* Lu2CI2 in R-3m: HSE calculated min. direct gap 1.75 eV, calculated electronic band gap Eg with SOC included 0.76 eV, calculated direct band gap with SOC 1.69 eV
* indium beta-alumina (Al₁₁InO₁₇): HSE calculated min. direct gap 4.80 eV, calculated electronic band gap Eg with SOC included 4.72 eV
* zinc gold oxide ZnAu₂O₄ in I4₁/a: HSE calculated min. direct gap 2.82 eV, calculated electronic band gap Eg with SOC included 2.74 eV, calculated direct band gap with SOC 2.79 eV
* IBr4 in P1: r²SCAN+rVV10 calculated min. direct gap 1.85 eV, calculated electronic band gap Eg with SOC included 1.64 eV